Computed values

Calculations on a full inhibitor layer of aniline (bound by aniline + OH* → C6H6N* + H2O) on hydroxylated hexagonal La₂O₃(0001) (10.0 OH/nm²) (inhibitor coverage 3.3 nm⁻² (molecules), 1.20 nm² cell) with r2SCAN+rVV10 (remark: sensitive to the site; the full layer is unfavourable at 200 °C and 100 Pa; the slab has a lower form) yield a mean interatomic distance of the N-La bonds to the surface of 2.72 angstrom, a mean interatomic distance of the C-La bonds to the surface of 3.10 angstrom, a mean qB of the largest adsorbed fragment of each molecule of -0.74 e and a Δμz of the cell relative to the uninhibited surface, with z along the outward normal and positive meaning positive end outward of -0.92 e Å.